DFT results

At the HISS level, $\mathrm{Bi_{Ga}}$ in β-gallium(III) oxide [No. 12] (Ga site surrounded by 6 O atoms averaging 2.00 Å away, m$_{tot}$(q = +2) = 0 μB, m$_{tot}$(q = +1) = 1 μB) (remark: such values missed their lab check) shows an E$_{em}$ for electron capture at q = +2 (vertical, if radiative) of 1.24 eV and a vertical photoionization energy for electron emission from charge state +1 of 4.02 eV.
According to HISS, C on O's site next to La on Hf's site in monoclinic HfO2 [P21/c] (on the O site with 4 Hf neighbours at a mean 2.20 Å, net spin 1 μB at charge 0 and 0 μB at charge -1) (remark: the host also self-traps holes; such values missed their lab check) has an E$_{em}$ for hole capture at q = -1 (vertical, if radiative) of 2.65 eV and an optical ionization energy (vertical) for hole detrapping from charge 0 of 5.06 eV.
According to DD-r2SCAN, the $\mathrm{C_{Si}}$–$\mathrm{Mg_{Si}}$ pair in 4H-silicon carbide (hk configuration on Si sites, total magnetic moment 3 μ_B for q = +1 and 2 μ_B for q = 0) (remark: the spin is unsure; such values missed their lab check) has an E$_{em}$ for electron capture at q = +1 (vertical, if radiative) of 2.70 eV, a vertical photoionization energy for electron emission from charge state 0 of 3.38 eV, an E$_{em}$ for hole capture at q = 0 (vertical, if radiative) of 0.13 eV and an optical ionization energy (vertical) for hole detrapping from charge +1 of 0.80 eV.
At the HISS level, $\mathrm{Ni_{La}}$ in hexagonal lanthana (M$_{tot}$ = 4 μ_B at q = +1, M$_{tot}$ = 3 μ_B at q = 0) (remark: the same atoms are lower as another defect; such values missed their lab check) shows an E$_{em}$ for electron capture at q = +1 (vertical, if radiative) of 3.39 eV and a vertical photoionization energy for electron emission from charge state 0 of 5.78 eV.
At the hybrid DFT (HSE06) level, $\mathrm{Ag_{In}}$ in bixbyite indium(III) oxide (In site surrounded by 6 O atoms averaging 2.19 Å away, m$_{tot}$(q = 0) = 0 μB, m$_{tot}$(q = -1) = 1 μB) (remark: the host also self-traps holes; such energies were too low in their lab check) shows an E$_{em}$ for hole capture at q = -1 (vertical, if radiative) of 0.96 eV.
According to HISS, the $\mathrm{Al_{Ga}}$–$\mathrm{Va_{Ga}}$ pair in wurtzite gallium nitride [No. 186] (M$_{tot}$ = 2 μ_B at q = -1, M$_{tot}$ = 1 μ_B at q = -2) (remark: such values missed their lab check) has an E$_{em}$ for electron capture at q = -1 (vertical, if radiative) of 1.10 eV, a vertical photoionization energy for electron emission from charge state -2 of 2.52 eV, an E$_{em}$ for hole capture at q = -2 (vertical, if radiative) of 1.54 eV and an optical ionization energy (vertical) for hole detrapping from charge -1 of 2.96 eV.
At the DFT (r2SCAN) level, the $\mathrm{F_{O}}$–$\mathrm{Va_{O}}$ pair in α-quartz silica [No. 154] (total magnetic moment 0 μB for q = +3 and 1 μB for q = +2, metastable configuration at q = +3) (remark: one charge is never the lowest (negative U); the pair isn't bound at some charges; an unsure charge correction; such energies were too low in their lab check) shows an E$_{em}$ for electron capture at q = +3 (vertical, if radiative) of 3.35 eV and an optical ionization energy (vertical) for hole detrapping from charge +3 of 3.26 eV.
According to DFT (r2SCAN), the $\mathrm{Si_{Hf}}$–$\mathrm{Va_{O}}$ pair in HZO (HfZrO$_{4}$) [No. 7] (O site, 2 Hf + 1 Zr neighbours at a mean 2.11 Å, net moment 1 μB at charge -1 and 0 μB at charge -2) (remark: it has rearranged away from the named sites; the host also self-traps holes; such energies were too low in their lab check) has an E$_{em}$ for hole capture at q = -2 (vertical, if radiative) of 3.10 eV.
At the DFT (r2SCAN) level, the $\mathrm{Au_{Si}}$–$\mathrm{N_{Si}}$ pair in diamond cubic silicon (M$_{tot}$ = 1 μ_B at q = +1, M$_{tot}$ = 2 μ_B at q = 0) (remark: the spin is unsure; such energies were too low in their lab check) shows an E$_{em}$ for electron capture at q = +1 (vertical, if radiative) of 0.64 eV, a vertical photoionization energy for electron emission from charge state 0 of 0.77 eV and an optical ionization energy (vertical) for hole detrapping from charge +1 of 0.13 eV.
According to hybrid DFT (HSE06), the $\mathrm{C_{Si}}$–$\mathrm{Va_{N}}$ pair in beta-silicon nitride [No. 176] (N site surrounded by 3 Si atoms averaging 1.73 Å away, m$_{tot}$(q = +2) = 1 μB, m$_{tot}$(q = +1) = 0 μB) (remark: one charge is never the lowest (negative U); such energies were too low in their lab check) has an E$_{em}$ for electron capture at q = +2 (vertical, if radiative) of 3.68 eV and an optical ionization energy (vertical) for hole detrapping from charge +2 of 2.08 eV.